Simulation summary

RPBE predicts that NiAl (Pm-3m) (under [100] uniaxial tensile stress) (remark: past the first instability in r2SCAN) has a true tensile stress σ at ε = 55% of 35.7 GPa, a true tensile stress σ at ε = 57.5% of 36.0 GPa, a true tensile stress σ at ε = 60% of 35.9 GPa, a true tensile stress σ at ε = 62.5% of 35.6 GPa and a true tensile stress σ at ε = 65% of 35.1 GPa.
DFT (r2SCAN) predicts that Pt on Ga's site in wurtzite GaN (P63mc) (net spin 3 μB at charge 0 and 2 μB at charge -1) (remark: the carrier changes its orbital on the way; from an extrapolated curve; such barriers missed their lab check, and real ones can be far lower) has a classical electron trapping barrier from configuration-coordinate potential energy curves, defect charge 0 before capture of 0.01 eV.
DFT (r2SCAN) predicts that an O atom (bonded to 1 In, 1 Ga and 1 Zn; 3.15 Å from the defect) at an O vacancy holding one H (charge +1; as H on metal; the missing O was bonded to 2 In and 2 Zn; nearest metals Zn at 1.9 Å, In at 2.0 Å, In at 2.4 Å, Zn at 2.5 Å and Zn at 3.8 Å) in InGaZnO₄ (amorphous) (remark: such values missed their lab check; a learned potential made the glass) has a ¹⁷O NMR quadrupolar coupling parameter C_Q of 5.03 MHz and an EFG asymmetry parameter η of 0.76.
ωB97M-V//PBE0-D3(BJ) predicts that the gas-phase reaction MoCpMe(CO)3 + H2 → MoHMe(CO)3 + CpH (remark: not checked against measurements; oxidative addition wasn't searched) has a ΔH‡ (298 K), one step, relative to separated reactants of 250.6 kJ/mol, a Δ‡G (one step, 298 K, 1 bar, from separated reactants) of 280 kJ/mol, a Δ‡G (one step, 500 K, 1 bar, from separated reactants) of 302 kJ/mol and a Δ‡G (one step, 700 K, 1 bar, from separated reactants) of 325 kJ/mol.
r2SCAN+rVV10 predicts that the reaction HfCpCl3 → Hf(C5H5)Cl2* + Cl* (with one of the surface's OH pulled off it and onto the Hf, so that the unit has no bond to the surface; HfCpCl3 = trichloro(cyclopentadienyl)hafnium) on Cu₂O(100) with 5.6 bridging OH/nm² (model of native copper oxide) (in-plane cell area 1.43 nm²) (remark: this method missed its lab check on barriers; an approximate top, which may be no true saddle; includes a rearrangement of the surface) has an E_a from the adsorbed state of 0.18 eV.
ωB97X-D3(BJ) predicts that gaseous Mo(NtBu)Br2 (name: dibromo(tert-butylimido)molybdenum) has a Mo–N distance of 1.677 Å, a Mo(center)–Br(ligand) distance of 2.431 Å, an angle Br-Mo-Br of 131 degrees and a Br-Mo-N bond angle of 115 degrees.
DD-PBE0 predicts that substitutional F on the O site in amorphous In-Ga-O (In:Ga = 1:1) (O site originally coordinated by two Ga (1.88, 1.90 Å) and one In (2.18 Å), Fermi level at the CBM, referenced to ½F₂ and ½O₂) (remark: a learned potential made the glass; not checked against measurements; one site in one model; may include the glass's own relaxation) has a defect formation energy E^f[X^q] for q = +1 of 0.04 eV and a defect formation energy E^f[X^q] for q = -1 of 0.61 eV.
PW6B95-D3(BJ)//ωB97X-D3(BJ) predicts that the gas-phase reaction NbBr₅ + HI → NbBr₄I + HBr (remark: the same calculation in ωB97M-V missed its lab check on transition metals' reaction enthalpies) has an enthalpy of reaction at 298 K of 4.5 kJ/mol.